At the DFT (PBEsol) level, Ta2Nb2VN5 (P-6m2) shows a calculated band gap E_g of 0.0 eV.

According to HSE06 hybrid DFT, LiAg (Fd-3m) has a calculated band gap E_g of 0.0 eV.